r²SCAN gives K₂IrF₆ (potassium hexafluoroiridate(IV)) [P3̄m1] a mean combined spin moment of each Ir atom and the polarization it induces of 1 μB.
r2SCAN+U predicts that CuNiCr₂O₈ [C2/m] has a mean combined spin moment of each Cu atom and the polarization it induces of 1 μB and a mean combined spin moment of each Ni atom and the polarization it induces of 2 μB.
r²SCAN predicts that Ti₃Bi [Pm3̄n] has a mean combined spin moment of each Ti atom and the polarization it induces of 0.88 μB.
r²SCAN predicts that HfTiZn4 [Pmmm] has a mean combined spin moment of each Ti atom and the polarization it induces of 0.87 μB.
r²SCAN gives KMoTeO₆ [P3̄1c] a mean combined spin moment of each Mo atom and the polarization it induces of 0.80 μB.
r2SCAN+U predicts that MnIn₂HfO₆ [R3] has a mean combined spin moment of each Mn atom and the polarization it induces of 5 μB.
r2SCAN+U predicts that CsSrCrO₄ [P2₁/m] has a mean combined spin moment of each Cr atom and the polarization it induces of 1 μB.
r2SCAN+rVV10 gives C₂₂H₂₈MnN₄O₆ [P1̄] a mean combined spin moment of each Mn atom and the polarization it induces of 5 μB.
r2SCAN+U predicts that YFeSbO₆ [P312] has a mean combined spin moment of each Fe atom and the polarization it induces of 4 μB.
r2SCAN+U gives MnInF₃ [Ama2] a mean combined spin moment of each Mn atom and the polarization it induces of 5 μB.
r²SCAN gives K₂NaCeF₈ [I4̄m2] a mean combined spin moment of each F atom and the polarization it induces of 0.13 μB.
r2SCAN+U gives PbAc₂NiO₆ [C2/m] a mean combined spin moment of each Ni atom and the polarization it induces of 2 μB.